Calculations on the (100) surface of magnesium metasilicate (C2/m, No. 12) (12.3 Å film) with HSE06@PBE yield a theoretical band gap of 6.48 eV. In experiments on bulk MgSiO3 (enstatite, Pbca), the band gap is 8.8 eV (300 K, normal-incidence specular reflectance). Calculations on a (0001) film of germanium nitride (about 8 Å thick, with As for the outermost N) with LDA yield a theoretical band gap of 0.84 eV. Calculations on HfZr2TiO8 (Cmm2, No. 35) with PBEsol yield a theoretical band gap of 2.59 eV. With rev-vdW-DF2, we obtain for a sheet of O1-nickel dioxide (P-3m1, No. 164) (3 layers) a theoretical band gap of 0.87 eV.